Calculated properties

r²SCAN predicts that Y6P3SeS2 [C2/m] has an interband contribution to ε2 at 0.5 eV of 2.9, an interband contribution to ε2 at 0.75 eV of 4.3, an interband contribution to ε2 at 1 eV of 4.6, an interband contribution to ε2 at 1.25 eV of 2.1, an interband contribution to ε2 at 1.5 eV of 1.2 and an interband contribution to ε2 at 2 eV of 0.70.
r²SCAN gives tetragonal AuBaIn5 [P4/mmm, tetragonal] an interband contribution to ε2 at 0.5 eV of 79, an interband contribution to ε2 at 0.75 eV of 55, an interband contribution to ε2 at 1 eV of 46, an interband contribution to ε2 at 1.25 eV of 43, an interband contribution to ε2 at 1.5 eV of 38 and an interband contribution to ε2 at 2 eV of 18.
r²SCAN predicts that orthorhombic AgGa2In8 [Immm, orthorhombic] has an interband contribution to ε2 at 0.5 eV of 191, an interband contribution to ε2 at 0.75 eV of 119, an interband contribution to ε2 at 1 eV of 80, an interband contribution to ε2 at 1.25 eV of 56, an interband contribution to ε2 at 1.5 eV of 36 and an interband contribution to ε2 at 2 eV of 16.
r²SCAN predicts that tetragonal Cu5In2Mg [P4/mmm, tetragonal] has an interband contribution to ε2 at 3 eV of 15 and an interband contribution to ε2 at 5 eV of 5.3.
r²SCAN gives orthorhombic GeLaSi [Imma, orthorhombic] an interband contribution to ε2 at 0.5 eV of 66, an interband contribution to ε2 at 0.75 eV of 51, an interband contribution to ε2 at 1 eV of 39, an interband contribution to ε2 at 1.25 eV of 29, an interband contribution to ε2 at 1.5 eV of 24 and an interband contribution to ε2 at 2 eV of 16.
r²SCAN predicts that tetragonal LaOY2Zr [P4/mmm, tetragonal] has an interband contribution to ε2 at 3 eV of 9.6 and an interband contribution to ε2 at 5 eV of 4.0.
r²SCAN gives rhombohedral Ag8In3Sr [R3m, rhombohedral] an interband contribution to ε2 at 3 eV of 6.8 and an interband contribution to ε2 at 5 eV of 2.9.
r²SCAN predicts that Ti2PdCu2 [P4/nmm] has an interband contribution to ε2 at 3 eV of 16 and an interband contribution to ε2 at 5 eV of 9.2.
r²SCAN predicts that Zr2Zn2Sn [Cmmm] has an interband contribution to ε2 at 3 eV of 16 and an interband contribution to ε2 at 5 eV of 10.
r²SCAN predicts that Hf2Ti2C3 [C2/m] has an interband contribution to ε2 at 0.5 eV of 23, an interband contribution to ε2 at 0.75 eV of 16, an interband contribution to ε2 at 1 eV of 17, an interband contribution to ε2 at 1.25 eV of 21, an interband contribution to ε2 at 1.5 eV of 17 and an interband contribution to ε2 at 2 eV of 13.
r²SCAN predicts that tetragonal InMg2Rh5Si2 [P4/mbm, tetragonal] has an interband contribution to ε2 at 3 eV of 9.0 and an interband contribution to ε2 at 5 eV of 6.8.
r2SCAN+rVV10 predicts that rhombohedral GaSeSn [R-3m, rhombohedral] has an interband contribution to ε2 at 3 eV of 4.4 and an interband contribution to ε2 at 5 eV of 13.
r²SCAN gives La3Y2In3 [Immm] an interband contribution to ε2 at 3 eV of 10 and an interband contribution to ε2 at 5 eV of 5.2.
r²SCAN predicts that cubic In8IrO8 [Fm-3m, cubic] has an interband contribution to ε2 at 0.5 eV of 4.5, an interband contribution to ε2 at 0.75 eV of 8.1, an interband contribution to ε2 at 1 eV of 6.1, an interband contribution to ε2 at 1.25 eV of 2.1, an interband contribution to ε2 at 1.5 eV of 0.56 and an interband contribution to ε2 at 2 eV of 1.4.
r²SCAN gives orthorhombic AlMoZr [Amm2, orthorhombic] an interband contribution to ε2 at 3 eV of 17 and an interband contribution to ε2 at 5 eV of 8.8.
r2SCAN+rVV10 predicts that monoclinic AsBi2Te3Y6 [C2/m, monoclinic] has an interband contribution to ε2 at 0.5 eV of 38, an interband contribution to ε2 at 0.75 eV of 25, an interband contribution to ε2 at 1 eV of 8.7, an interband contribution to ε2 at 1.25 eV of 3.9, an interband contribution to ε2 at 1.5 eV of 3.2 and an interband contribution to ε2 at 2 eV of 5.4.